{"formula": "orthorhombic RhTaSi", "sg": "Pnma", "xc": "DFT (r2SCAN)", "mean E_vac for a set of vacancies [eV]": 2.65}
{"formula": "orthorhombic CoHfSi", "sg": "Pnma", "xc": "DFT (r2SCAN)", "mean E_vac for a set of vacancies [eV]": 2.60}
{"formula": "orthorhombic HfScSi2", "sg": "Amm2", "xc": "DFT (r2SCAN)", "mean E_vac for a set of vacancies [eV]": 2.23}
{"formula": "cubic InPd", "sg": "Pm-3m", "xc": "DFT (PBEsol)", "mean E_vac for a set of vacancies [eV]": 0.38}
{"formula": "tetragonal Ni8Ge", "sg": "I4/mmm", "xc": "DFT (r2SCAN)", "mean E_vac for a set of vacancies [eV]": 1.21}
{"formula": "Ni3Cu", "sg": "Pm-3m", "xc": "DFT (r2SCAN)", "mean E_vac for a set of vacancies [eV]": 1.51}
{"formula": "C40 VSi2", "sg": "P6422", "xc": "DFT (r2SCAN)", "mean E_vac for a set of vacancies [eV]": 2.15}
{"formula": "rhombohedral Co5Ti4Mg", "sg": "R-3m", "xc": "r²SCAN+rVV10", "mean E_vac for a set of vacancies [eV]": 1.90}
{"formula": "ε-Al8Fe5", "xc": "DFT (r2SCAN)", "mean E_vac for a set of vacancies [eV]": 0.21}
{"formula": "UMn6Ge6", "sg": "P6/mmm", "xc": "DFT (r2SCAN)", "mean E_vac for a set of vacancies [eV]": 1.43}
{"formula": "tau-MnAl", "sg": "P4/mmm", "xc": "DFT (r2SCAN)", "mean E_vac for a set of vacancies [eV]": 1.84}
{"formula": "tetragonal Fe4Nb4Si7", "sg": "I4/mmm", "xc": "DFT (r2SCAN)", "mean E_vac for a set of vacancies [eV]": 1.48}
{"formula": "orthorhombic AlCu3Ca4", "sg": "Pmm2", "xc": "DFT (r2SCAN)", "mean E_vac for a set of vacancies [eV]": 0.71}
{"formula": "orthorhombic CoMgSm", "sg": "Cmcm", "xc": "DFT (r2SCAN)", "mean E_vac for a set of vacancies [eV]": 1.56}
{"formula": "monoclinic OsNiSb4", "sg": "C2/m", "xc": "r²SCAN+rVV10", "mean E_vac for a set of vacancies [eV]": 2.28}
{"formula": "hexagonal Al9Ni2Rb", "sg": "P6/mmm", "xc": "DFT (r2SCAN)", "mean E_vac for a set of vacancies [eV]": 0.94}